DFT results

Task: estimate the HSE06+D3(BJ) result for ordered NbWS3.5Te0.5 [P3m1].
Answer: energy of formation -1.00 eV per atom

Task: estimate the HSE06 result for SrRh2O6 [P-31m] (remark: doubtful: it includes the strain energy of another functional's geometry).
Answer: energy of formation -1.09 eV per atom

Task: estimate the PBEsol result for FeNiGe [P63/mmc] (remark: not the ground state).
Answer: energy of formation -0.21 eV per atom

Task: estimate the r²SCAN+D3(BJ) result for ordered As2Te0.5S2.5 [Cm].
Answer: energy of formation -0.13 eV per atom

Q: What does SevenNet-l3i5 (machine-learned potential) give for NbVNi6 [P-6m2]?
A: The energy of formation is -0.25 eV per atom.

Task: estimate the LDA result for Zr4Ag3 [I4/mmm] (remark: doubtful: it includes the strain energy of another functional's geometry).
Answer: energy of formation -0.11 eV per atom

Q: What does WC give for BSiGeP [P-4] (remark: doubtful: it includes the strain energy of another functional's geometry)?
A: The energy of formation is -0.08 eV per atom.

Task: estimate the r2SCAN result for CuAg3Al4O8 [R-3m].
Answer: energy of formation -2.20 eV per atom

Q: What does PBEsol give for CaMgP [I4/mmm]?
A: The energy of formation is -0.88 eV per atom.

Q: What does PBEsol give for Gd2S3 [Pnma]?
A: The energy of formation is -2.18 eV per atom.

Task: estimate the r2SCAN result for ScPt5 [P6/mmm].
Answer: energy of formation -0.54 eV per atom

Task: estimate the PBEsol result for HfNb2VC4 [I4/mmm].
Answer: energy of formation -0.63 eV per atom

Task: estimate the r²SCAN+D3(BJ)-ATM result for BaTiO3 [C2/m].
Answer: energy of formation -3.32 eV per atom
Experiment gives BaTiO3 (P4mm) a formation enthalpy of -1659.8 kJ/mol (298 K).

Q: What does PBEsol give for Ti3Co3Pt2Al2 [C2/m]?
A: The energy of formation is -0.68 eV per atom.

Q: What does rev-vdW-DF2 give for Ta4NbW11 [P-4m2] (remark: doubtful: it includes the strain energy of another functional's geometry)?
A: The energy of formation is -0.09 eV per atom.

Task: estimate the PBEsol result for Nb2Ir2GaSb [I-42d].
Answer: energy of formation -0.53 eV per atom

Task: estimate the PET-OMat-S (machine-learned potential) result for ordered Cu2ZnSn0.5Ge0.5Se0.5S1.5Te2 [Cm].
Answer: energy of formation -0.28 eV per atom

Task: estimate the r²SCAN+D3(BJ)-ATM result for HfTiGa4Al6 [I-42m].
Answer: energy of formation -0.23 eV per atom

Q: What does r2SCAN give for ordered Mg0.75Zn0.25WO4 [C2]?
A: The energy of formation is -2.54 eV per atom.

Q: What does HSE06 give for SrTeO4 [P2/c]?
A: The energy of formation is -1.74 eV per atom.

Q: What does r²SCAN+D3(BJ)-ATM give for Ba2OHI [C2/m]?
A: The energy of formation is -2.10 eV per atom.

Task: estimate the SevenNet-l3i5 (machine-learned potential) result for ilmenite ZnSnO3.
Answer: energy of formation -1.51 eV per atom

Task: estimate the r²SCAN+rVV10 result for SrMgPdGe2 [I-4m2].
Answer: energy of formation -0.65 eV per atom

Task: estimate the vdW-DF3-opt2 result for CdZn2S2Se [P63mc] (remark: doubtful: it includes the strain energy of another functional's geometry).
Answer: energy of formation -0.74 eV per atom